In-Ga-Zn oxide (amorphous, 1:2:1 metal atomic ratio), O atom (bonded to 1 In, 2 Ga and 1 Zn; 3.84 Å from the defect) at an O vacancy (charge +2; the missing O was bonded to 1 In and 2 Zn; nearest metals Zn at 2.0 Å, In at 2.0 Å, Zn at 2.1 Å, Ga at 3.5 Å and In at 3.7 Å) by r2SCAN (remark: such values missed their lab check; a learned potential made the glass; includes a lasting rearrangement of the glass) => ¹⁷O quadrupolar coupling constant C_Q -2.71 MHz, asymmetry parameter of the nuclear quadrupole interaction 0.43
hydrogen diffusion along the (10-13)[1-210] symmetric tilt grain boundary in hexagonal close-packed ruthenium by PBEsol (remark: the same calculation in r2SCAN missed its lab check) => Arrhenius activation energy for diffusion along [1-210], including any point-defect formation term 0.50 eV, Arrhenius activation energy for diffusion along [30-3-2], including any point-defect formation term 1.01 eV, activation energy difference relative to bulk diffusion, along the easiest direction -0.08 eV, Q$_{gb}$,min − Q$_{bulk}$ + E$_{seg}$ -0.35 eV